Calculations on LiLaSe2 (space group R-3m) with r2SCAN+rVV10 yield a La quadrupolar coupling constant CQ (absolute value) of 14.1 MHz, a highest pure quadrupole resonance frequency of lanthanum of 3.02 MHz, an EFG tensor eigenvalue Vzz for Se of -0.82 ×10²¹ V/m² and an electric field gradient asymmetry η at the selenium nucleus of 0.00.

With r²SCAN, we obtain for Ag12GaAl6 (space group R-3) an Al quadrupolar coupling constant CQ (absolute value) of 0.904 MHz and a highest pure quadrupole resonance frequency of aluminum of 0.242 MHz.

Calculations on La2CoF8 (space group C2/m) with r2SCAN+U yield a Co quadrupolar coupling constant CQ (absolute value) of 95.4 MHz and a highest pure quadrupole resonance frequency of cobalt of 19.9 MHz.

With r²SCAN, we obtain for rhombohedral B6Co2Pr5 (space group R-3m) a B quadrupolar coupling constant CQ (absolute value) of 0.538 MHz and a highest pure quadrupole resonance frequency of boron of 0.269 MHz.

Calculations on trigonal BaBr6HgU (space group P-31c) with r2SCAN+rVV10 yield a Br quadrupolar coupling constant CQ (absolute value) of 55.4 MHz and a highest pure quadrupole resonance frequency of bromine of 29.3 MHz.

With r²SCAN, we obtain for monoclinic AuCa2NZn (space group P2_1/m) a N quadrupolar coupling constant CQ (absolute value) of 1.53 MHz and a highest pure quadrupole resonance frequency of nitrogen of 1.33 MHz.

With r²SCAN, we obtain for tetragonal CCo2CrIn (space group P4/mmm) a Co quadrupolar coupling constant CQ (absolute value) of 34.5 MHz, a highest pure quadrupole resonance frequency of cobalt of 7.36 MHz, an EFG tensor eigenvalue Vzz for In of 4.04 ×10²¹ V/m², an electric field gradient asymmetry η at the indium nucleus of 0.00, an In quadrupolar coupling constant CQ (absolute value) of 75.3 MHz and a highest pure quadrupole resonance frequency of indium of 12.6 MHz.

Calculations on cubic Al4Ca3Pd4 (space group I-43m) with r²SCAN yield a Pd quadrupolar coupling constant CQ (absolute value) of 97.3 MHz, a highest pure quadrupole resonance frequency of palladium of 29.2 MHz, an EFG tensor eigenvalue Vzz for Al of -0.39 ×10²¹ V/m², an electric field gradient asymmetry η at the aluminum nucleus of 0.00, an Al quadrupolar coupling constant CQ (absolute value) of 1.38 MHz and a highest pure quadrupole resonance frequency of aluminum of 0.414 MHz.

With r2SCAN+rVV10, we obtain for rhombohedral silver cyanide (space group R3m) a N quadrupolar coupling constant CQ (absolute value) of 2.66 MHz and a highest pure quadrupole resonance frequency of nitrogen of 1.99 MHz.

Calculations on RbMnSbSe3 (space group Cmc21) with r2SCAN+rVV10 yield a Mn quadrupolar coupling constant CQ (absolute value) of 22.6 MHz, a highest pure quadrupole resonance frequency of manganese of 6.73 MHz, an EFG tensor eigenvalue Vzz for Sb of -3.50 ×10²¹ V/m², an electric field gradient asymmetry η at the antimony nucleus of 0.37, a Sb quadrupolar coupling constant CQ (absolute value) of 46.0 MHz and a highest pure quadrupole resonance frequency of antimony of 13.4 MHz.

Calculations on tetragonal Al3Co4Sc (space group P4/mmm) with r²SCAN yield a Co quadrupolar coupling constant CQ (absolute value) of 12.7 MHz and a highest pure quadrupole resonance frequency of cobalt of 2.69 MHz.

With r²SCAN, we obtain for triclinic K4Na2Pd(HIO6)2·8H2O (space group P-1) an I quadrupolar coupling constant CQ (absolute value) of 122 MHz and a highest pure quadrupole resonance frequency of iodine of 33.0 MHz.

Calculations on orthorhombic O3VZn (space group Pnma) with r2SCAN+U yield a V quadrupolar coupling constant CQ (absolute value) of 1.95 MHz and a highest pure quadrupole resonance frequency of vanadium of 0.402 MHz.

Calculations on monoclinic Co3Hf2Zn2 (space group C2/m) with r²SCAN yield a Zn quadrupolar coupling constant CQ (absolute value) of 4.89 MHz and a highest pure quadrupole resonance frequency of zinc of 1.43 MHz.

With r²SCAN, we obtain for triclinic CuOZr6 (space group P-1) an O quadrupolar coupling constant CQ (absolute value) of 0.951 MHz and a highest pure quadrupole resonance frequency of oxygen of 0.269 MHz.

With r²SCAN, we obtain for monoclinic As2Ce3N2 (space group C2/m) a N quadrupolar coupling constant CQ (absolute value) of 0.146 MHz and a highest pure quadrupole resonance frequency of nitrogen of 0.113 MHz.

Calculations on monoclinic Au2La6NNi (space group P2_1/c) with r²SCAN yield a N quadrupolar coupling constant CQ (absolute value) of 0.220 MHz and a highest pure quadrupole resonance frequency of nitrogen of 0.202 MHz.

Calculations on rhombohedral Al3Hf2Mo (space group R-3m) with r²SCAN yield a Mo quadrupolar coupling constant CQ (absolute value) of 3.81 MHz, a highest pure quadrupole resonance frequency of molybdenum of 1.14 MHz, an EFG tensor eigenvalue Vzz for Al of -2.97 ×10²¹ V/m², an electric field gradient asymmetry η at the aluminum nucleus of 0.06, an Al quadrupolar coupling constant CQ (absolute value) of 10.5 MHz and a highest pure quadrupole resonance frequency of aluminum of 3.16 MHz.

With r²SCAN, we obtain for tetragonal CoHfLa (space group P4/nmm) a Hf quadrupolar coupling constant CQ (absolute value) of 1326 MHz, a highest pure quadrupole resonance frequency of hafnium of 284 MHz, an EFG tensor eigenvalue Vzz for Co of 5.07 ×10²¹ V/m², an electric field gradient asymmetry η at the cobalt nucleus of 0.00, a Co quadrupolar coupling constant CQ (absolute value) of 51.5 MHz and a highest pure quadrupole resonance frequency of cobalt of 11.0 MHz.

Calculations on orthorhombic BaRuZn3 (space group Imma) with r²SCAN yield a Ru quadrupolar coupling constant CQ (absolute value) of 44.8 MHz and a highest pure quadrupole resonance frequency of ruthenium of 13.4 MHz.

Calculations on monoclinic LaMnO6RuSr (space group Pc) with r2SCAN+U yield a La quadrupolar coupling constant CQ (absolute value) of 49.8 MHz, a highest pure quadrupole resonance frequency of lanthanum of 10.4 MHz, an EFG tensor eigenvalue Vzz for Mn of -0.46 ×10²¹ V/m², an electric field gradient asymmetry η at the manganese nucleus of 0.68, a Mn quadrupolar coupling constant CQ (absolute value) of 3.63 MHz and a highest pure quadrupole resonance frequency of manganese of 1.01 MHz.

Calculations on C6H4CsNO3 (space group P21/c) with r2SCAN+rVV10 yield a N quadrupolar coupling constant CQ (absolute value) of 1.79 MHz and a highest pure quadrupole resonance frequency of nitrogen of 1.70 MHz.

With r²SCAN, we obtain for MgHf6Zr (space group Amm2) a Zr quadrupolar coupling constant CQ (absolute value) of 23.3 MHz and a highest pure quadrupole resonance frequency of zirconium of 6.86 MHz.

With r²SCAN, we obtain for Mg2Ga4Al (space group I4/mmm) a Ga quadrupolar coupling constant CQ (absolute value) of 14.4 MHz, a highest pure quadrupole resonance frequency of gallium of 7.81 MHz, an EFG tensor eigenvalue Vzz for Al of 1.12 ×10²¹ V/m², an electric field gradient asymmetry η at the aluminum nucleus of 0.00, an Al quadrupolar coupling constant CQ (absolute value) of 3.98 MHz and a highest pure quadrupole resonance frequency of aluminum of 1.19 MHz.